Computed values

| Crystal | Space group | Case | Method | Remark | Result |
|---|---|---|---|---|---|
| Cu2O(100) with 5.6 bridging OH per nm² (a model of copper's native oxide) | - | reaction Ru(tmm)(CO)3 → Ru(tmm)(CO)2* + CO (Ru(tmm)(CO)3 = tricarbonyl(trimethylenemethane)ruthenium) at a full inhibitor layer of 3-hexyne (bound by hexyne + H* → C6H11*; 2.8 per nm²), less one molecule per cell,, 1.43 nm² cell, gas at 10 Pa | transition-state theory on r2SCAN+rVV10 | not checked against measurements; with estimated vibrations | Arrhenius activation energy of the reaction from the adsorbed state at 250 °C 1.69 eV; log10 of the attempt frequency for reaction from the adsorbed state in s⁻¹ at 250 °C 11.8; base-10 logarithm of the unimolecular rate constant from the adsorbed state in s⁻¹ at 250 °C -4.5; log10(k_rev/s⁻¹) at 250 °C 8.5; Arrhenius-form activation energy for release of the gaseous product from the surface at 250 °C 0.66 eV; log10 of the pre-exponential factor for product desorption in s⁻¹ at 250 °C 15.8 |
| O-precovered Ru(0001) (0.25 ML, hcp sites, 2×2) | - | surface O atom (bonded to 3 Ru, and to Al of the adsorbate; 0.2 Å above the adsorbate-free surface's top heavy atom) beside intact adsorbed AlHMe2, coverage 0.99 per nm² | r2SCAN on r2SCAN+rVV10 geometries | partly dissociated, with a bond stretched by over 18%; at best metastable, as a reacted form is lower | Q_Bader of O (ground state) -1.18 e; Bader charge of O with the core hole (hole charge included) -0.82 e |
| bixbyite In2O3 | Ia-3 | Sr on In's site, S6-symmetric In site, charge -1, no free-carrier scattering, 1e20 defects/cm³ | PBEsol (partly with r2SCAN force constants) + T-matrix and Boltzmann transport | the same calculation in r2SCAN missed its lab check on dopants that give free carriers; the defect's scattering is probably a little low | drop in κ_lat at T = 300 K 9.0 %; added lattice thermal resistivity Δ(1/κ_L) at 300 K 7.7 m K/kW |
| Ir(111), with a quarter layer of O in fcc hollows (2×2) | - | band of the antisymmetric Ir-O stretch of O bonded to three Ir (8 modes per cell), 1.0 nm² cell | rev-vdW-DF2 | not checked against measurements | infrared intensity per cell for polarization perpendicular to the surface 0.0 km/mol |
| amorphous mixed oxide of indium, gallium and zinc in the atomic proportions 4:2:3 | - | O atom (neighbours Ga at 1.82 Å (which has 3 O), Zn at 1.98 Å (4 O), In at 2.11 Å (5 O); 3.37 Å from the defect) at an O vacancy (charge +1; the missing O was bonded to 1 In, 1 Ga and 1 Zn; nearest metals Ga at 1.9 Å, Zn at 2.3 Å, In at 2.6 Å, Zn at 3.0 Å and In at 3.5 Å) | r2SCAN | not checked against measurements; a learned potential made the glass; it may ionize in a larger cell; this form is never the stable one in HSE06 | ¹⁷O isotropic hyperfine coupling constant -45.1 MHz; ¹⁷O hyperfine tensor eigenvalue closest to zero -33.6 MHz; ¹⁷O hyperfine principal value (intermediate in magnitude) -33.8 MHz; principal ¹⁷O hyperfine coupling constant of largest magnitude -68.0 MHz |
| In3AlAs4 | P-43m | Cu_Al defect, an ordered alloy | r2SCAN+rVV10 with HSE06 band edges | such peaks were too low in GaN; this method missed its lab check on levels | luminescence peak if a centre of charge -2 captures a hole radiatively 0.61 eV |
| wurtzite AlN, 180° DW, (10-10) wall plane, V_Al at the wall | - | the zigzag inversion boundary IDB*, charge -3, one defect per 185 Å² of wall, wall moving held flat | PBEsol on r2SCAN+rVV10 geometries | not checked against measurements; uncorrected for its images' field, which can attract the wall | domain-wall step barrier through the defect, easier direction 3.766 eV; migration barrier for the domain-wall step through the defect, harder direction 4.754 eV; overall DW propagation barrier across the defect site (easier direction) 6.279 eV; overall migration barrier of the domain wall past the defect in the harder direction 6.280 eV |
| pristine Cu(111) | - | reaction [CH3O3S]* + Ru(EtCp)2 → EtCp* + [CH3O3S]Ru(EtCp) (Ru(EtCp)2 = bis(ethylcyclopentadienyl)ruthenium) at a full inhibitor layer of methanesulfonic acid (bound by MeSO3H → CH3SO3* + ½ H2; 5.4 per nm²), 1.48 nm² cell, gas at 10 Pa | transition-state theory on rev-vdW-DF2//r2SCAN+rVV10 | not checked against measurements; a higher saddle may lie on the way; a surface atom is drawn up, over an unknown barrier; an inhibitor lifts off the surface, over an unknown barrier; from a constrained structure, not a true saddle; the reference layer relaxed to a lower form; the true top may be higher; with estimated vibrations | log10 of the net rate per site in s⁻¹ at 150 °C, ignoring competing reactions -37.8; log10 of the net rate per site in s⁻¹ at 250 °C, ignoring competing reactions -30.7; log10 of the net rate per site in s⁻¹ at 350 °C, ignoring competing reactions -25.8 |
| amorphous HfO2 with 6.7 OH per nm² | - | reaction HfCl4 → HfCl3* + Cl* at a full inhibitor layer of bis(dimethylamino)dimethylsilane (bound by SiMe2(NMe2)2 + H* → SiC4H12N* + C2H7N; 1.7 per nm²), 1.19 nm² cell | rev-vdW-DF2//r2SCAN+rVV10 | not checked against measurements; includes a rearrangement of the surface; one patch of a glass that a learned potential made | energy of the transition state with respect to the separated reactants -0.77 eV; energy barrier with respect to the adsorbed state 1.02 eV; E_TS(inhibited) − E_TS(uninhibited), each at its best site 0.99 eV; energy of the adsorbed products relative to the separated reactants -0.87 eV |
| amorphous Al2O3 bearing 7.2 OH groups per square nanometer | - | C atom (bonded to 2 H, O and C) of intact adsorbed EtOH, coverage 0.90 per nm² | HSE06 ΔSCF on r2SCAN+rVV10 geometries | not checked against measurements; one small patch, and a learned potential made the glass; the surface is metastable, as it has a lower form | core-level C 1s binding-energy shift (relative to C bonded to 2 H, O and C in gaseous EtOH) 0.36 eV |
| single Pb atom adsorbed on monolayer MoS2 | - | - | r2SCAN+rVV10 | - | shortest distance to an S atom at the most stable adsorption site 2.63 Å; h_ad at the global-minimum site (zero at the clean surface's outermost atom) 2.61 Å; atoms-in-molecules (AIM) charge at the lowest-energy site 0.34 e; adatom spin moment magnitude (Hirshfeld) at the preferred adsorption site 1.32 Bohr magnetons |
| O interstitial defect in amorphous InGaZnO4 | - | charge -2, as an oxide ion, with O bonded to Ga at 1.86 Å, Ga at 1.92 Å, Zn at 1.94 Å | r2SCAN | a learned potential made the glass | highest harmonic vibrational frequency of the defect atoms (host fixed) 661 cm⁻¹; Bader charge q_Bader of that O -1.34 e |